Calculated properties

Ca2ZnSn in P21/m
functional: r2SCAN
K0: 39 GPa

Li4Ag3CaF12 in Im-3
functional: r2SCAN
number of electrons in occupied 4d states per Ag atom: 9.3
occupied Ag 4d band center relative to the valence band maximum: -2.39 eV
number of electrons in occupied 2p states per F atom: 5.7
occupied F 2p band center relative to the valence band maximum: -2.99 eV

AuSb3S in P21/m
functional: r2SCAN+rVV10
reflectance at 450 nm: 67 %
reflectance at 550 nm: 67 %
reflectance at 633 nm: 69 %
reflectance at 650 nm: 69 %

Co2Fe3Cr(PO4)6 in R3
functional: r2SCAN+U
mean Co Bader volume: 10.5 Å^3
mean Fe Bader volume: 7.4 Å^3
mean Cr Bader volume: 6.7 Å^3
mean P Bader volume: 2.8 Å^3
mean O Bader volume: 14.9 Å^3

Rb2AgSbS4 in P21/c
functional: r2SCAN+rVV10
average net Bader charge per Rb atom: 0.83 e
average net Bader charge per Ag atom: 0.39 e
average net Bader charge per Sb atom: 1.64 e
average net Bader charge per S atom: -0.92 e

Na3AuCl6 in P21/c
functional: r2SCAN+rVV10
ΔEf: -1.46 eV/atom

Pt8In2As in P4/mmm
functional: r2SCAN
plasma energy ħω_p: 3.13 eV
RMS Fermi velocity: 3.45 ×10⁵ m/s
product of resistivity and mean free path: 21.5 ×10⁻¹⁶ Ω m²
smallest principal plasma frequency: 2.77 eV
Drude plasma energy (maximum over directions): 3.30 eV
product of resistivity and electron mean free path along the most favourable axis: 20.4 ×10⁻¹⁶ Ω m²

Cu2ZnIn in P4/mmm
functional: r2SCAN
number of electrons in occupied 3d states per Cu atom: 9.8
occupied Cu 3d band centre relative to EF: -3.64 eV
number of electrons in occupied 3d states per Zn atom: 10
occupied Zn 3d band centre relative to EF: -7.95 eV
number of electrons in occupied 5s states per In atom: 1.2
occupied In 5s band centre relative to EF: -6.56 eV

BH3Se in Pmc21
functional: r2SCAN+rVV10
electron band mass: 0.49 m_e

In2TeS5 in P1
functional: r2SCAN+rVV10
K0: 22 GPa

PtRu2(NH3)10Cl10 in C2/m
functional: r2SCAN+rVV10
first-neighbor distance r(N–H): 1.02 angstrom
first-neighbor distance r(Ru–N): 2.10 angstrom
first-neighbor distance r(H–Cl): 2.15 angstrom
first-neighbor distance r(Pt–Cl): 2.32 angstrom
first-neighbor distance r(Ru–Cl): 2.34 angstrom

Nb6MnIn in Pm-3
functional: r2SCAN
d(log moment)/d(log volume): 1.66
K: 157 GPa

Na2InNpCl6 in R3
functional: r2SCAN+U
net magnetic moment μ: 0.40 μ_B/atom

Ba2PaNpO6 in Fm-3m
functional: r2SCAN
μ_0M_s: 0.26 T
spin polarization at the Fermi level: 100 %

Ti20Si12C in P2/m
functional: r2SCAN
principal EFG component Vzz at the C site: -0.40 ×10²¹ V/m²
quadrupole asymmetry parameter for carbon: 0.32

C13H21NO3 in P21
functional: r2SCAN+rVV10
energy above the convex hull: 122 meV/atom
E_coh: 4.55 eV/atom
theoretical density: 1.28 g/cm³

CaCoZn11 in C2/m
functional: r2SCAN
first-neighbor distance r(Co–Zn): 2.50 angstrom
dNN(Zn–Zn): 2.50 angstrom
first-neighbor distance r(Ca–Zn): 3.10 angstrom

Cu6TaVS8 in P-4m2
functional: r2SCAN
K0: 44 GPa

La4Pd3Cu in Pmm2
functional: r2SCAN
average net Bader charge per La atom: 1.33 e
average net Bader charge per Pd atom: -1.42 e
average net Bader charge per Cu atom: -1.08 e

Ca4Ru2O9 in P21/c
functional: r2SCAN
K0: 144 GPa

C8H10N2O3 in Cc
functional: r2SCAN+rVV10
energy above the convex hull: 275 meV/atom
E_coh: 4.73 eV/atom
theoretical density: 1.45 g/cm³

Co5PdPt6 in Cmmm
functional: r2SCAN
unsigned on-site spin magnetic moment (Co, w/ SOC): 2.23 μ_B
unsigned on-site spin magnetic moment (Pd, w/ SOC): 0.29 μ_B
unsigned on-site spin magnetic moment (Pt, w/ SOC): 0.37 μ_B
total spin magnetic moment with spin-orbit coupling: 13.02 μB per formula unit

Y2CuAu3Al4 in P-4m2
functional: r2SCAN
Y 4d PDOS at EF (states/eV/Y atom): 0.81
Cu 3d PDOS at EF (states/eV/Cu atom): 0.11
Au 5d PDOS at EF (states/eV/Au atom): 0.088
Al 3p PDOS at EF (states/eV/Al atom): 0.38

KAmPO4 in Pnma
functional: r2SCAN
computed min. direct gap: 1.11 eV
bandgap calculated with spin–orbit coupling (SOC): 0.49 eV

C4H6N2O in Fdd2
functional: r2SCAN+rVV10
electron band mass: 6.40 m_e

BaAgAu3 in Cmcm
functional: r2SCAN
CIE 1976 lightness: 78
a* value: 1
b*: 3
C*ab: 3

Sc4Pd2PtAu in R-3m
functional: r2SCAN
ρλ product along the least favorable axis: 11.7 ×10⁻¹⁶ Ω m²

Cs2NaCoF6 in C2/m
functional: r2SCAN+U
net magnetic moment μ: 0.40 μ_B/atom

BaAlNpO6 in P312
functional: HSE06
computed min. direct gap: 2.95 eV
bandgap calculated with spin–orbit coupling (SOC): 2.59 eV
computed minimum direct band gap with spin-orbit coupling: 2.64 eV

CoPd6Au in P4/mmm
functional: r2SCAN
site-resolved magnetic moment (Co): 2.34 μ_B

YNiGe2 in Immm
functional: r2SCAN
number of electrons in occupied 4p states per Ge atom: 2.9
occupied Ge 4p band centre relative to EF: -3.41 eV

CaIn8 in I4/mmm
functional: r2SCAN
volume-specific absorption cross-section σ_abs/V of a small sphere in H₂O (400–700 nm): 4.7 μm²/μm³
volume-specific absorption cross-section σ_abs/V of a small sphere in H₂O (700–1350 nm): 1.4 μm²/μm³